Calculated properties

Formula	Space group	System	Functional	Proportion of the vibrational mode's kinetic energy localised on the silicon of the defect	KE(O)/KE(mode) for O at 1.65 Å from defect Si (higher ratio of 2 such atoms)	Fractional contribution to the mode's kinetic energy from the smaller contributor of 2 oxygen atoms 1.65 Å from the defect's silicon
Ga1 In1 O4 Zn1	No. 10	Si_Ga–V_O, Ga and Zn ordered in rows, charge +1, C1 but nearly Cs symmetry, local vibrational mode: the 3rd highest of 4	DFT (r2SCAN)	0.43	0.27	0.26